First-principles data

CsLuO2 [P63/mmc] by DFT-PBE → mass density 7.81 g/cc, energy above the convex hull of competing phases 21 meV atom⁻¹, cohesive energy (E_coh) 5.35 eV per atom; vs expt.: CsLuO2 (phase not stated): density 7.8 g/cm³
InBr (indium monobromide) [Cmcm] by r2SCAN+rVV10 → mass density 5.20 g/cc, energy above the convex hull of competing phases -19 meV atom⁻¹, cohesive energy (E_coh) 2.81 eV per atom; vs expt.: density 4.96 g/cm³ (orthorhombic, 298 K)
LiOsMoO6 [P321] by DFT-r2SCAN → mass density 7.06 g/cc, energy above the convex hull of competing phases 51 meV atom⁻¹, cohesive energy (E_coh) 5.33 eV per atom
NaAg4Mn2Cl12 [P2/m] by r2SCAN+U+rVV10 → mass density 3.60 g/cc, energy above the convex hull of competing phases 41 meV atom⁻¹, N(EF) 0.38 per eV per atom
Sr3Ni2O6 [R-3c] by r2SCAN+U → mass density 5.65 g/cc, energy above the convex hull of competing phases -8 meV atom⁻¹
NaVF3 [R3c] by DFT-r2SCAN → mass density 3.48 g/cc, energy above the convex hull of competing phases 12 meV atom⁻¹, cohesive energy (E_coh) 4.70 eV per atom
CuCl2 (copper dichloride) [Pnnm] by r2SCAN+rVV10 → mass density 3.54 g/cc, energy above the convex hull of competing phases 7 meV atom⁻¹, cohesive energy (E_coh) 3.05 eV per atom; vs expt.: CuCl2 (C2/m): cohesive energy 192.4 kcal/mol (298 K); CuCl2 (phase not stated): density 3.4 g/cm³ (monoclinic)
Fr2CdPbPo4 [C2] by r2SCAN+rVV10 → mass density 7.40 g/cc
MgSc2O4 [Cmc21] by DFT-PBE → mass density 3.92 g/cc, energy above the convex hull of competing phases 84 meV atom⁻¹, cohesive energy (E_coh) 6.39 eV per atom
rhombohedral La2NiMnO6 [R-3] by r2SCAN+U → mass density 6.95 g/cc, energy above the convex hull of competing phases -48 meV atom⁻¹
Zr5Nb [P-62m] by DFT-r2SCAN → mass density 6.75 g/cc, energy above the convex hull of competing phases 106 meV atom⁻¹, cohesive energy (E_coh) 5.71 eV per atom, N(EF) 1.30 per eV per atom
TaNbO5 [Cc] by r2SCAN+rVV10 → mass density 7.08 g/cc, energy above the convex hull of competing phases 0 meV atom⁻¹, cohesive energy (E_coh) 7.23 eV per atom